Calculated properties

Crystal, Case, Method, Remark, ΔBE(Hf 4f7/2) vs. the substrate peak [eV]
bare monoclinic HfO2(001), "surface Hf atom (bonded to 4 O, and to O of the adsorbate; 0.9 Å below the adsorbate-free surface's top heavy atom) beside reacted Si(OEt)4 (split into C6H15O3Si (on Hf and O) and C2H5O (on Hf)), coverage 0.95 per nm²", HSE06 ΔSCF on r2SCAN+rVV10 geometries, "its lab check passed, but had no case like this; the surface is metastable, as it has a lower form; other products may be lower; less sure for a transition metal in a compound", 0.23